Calculated properties

compound; symmetry; case; theory; remark; quadrupole coupling constant CQ of ⁹⁹Tc [MHz]
wurtzite ZnO; -; Tc-for-Zn substitution, charge +1, spin 2, about Cs symmetry, nucleus: Tc with 5 O at 2.05 to 2.19 Å, part of the defect and with the most spin; PBEsol on HSE06 geometries; not checked against measurements; -12.4
zinc-blende SiGe; F4̄3m; Tc_Si, an ordered alloy, charge 0, spin 1/2, about D2d symmetry, nucleus: Tc with 4 Ge at 2.42 to 2.43 Å, part of the defect and with the most spin; PBEsol on HSE06 geometries; "not checked against measurements; another electronic state than HSE06's; not a gapped ground state in this method"; -10.2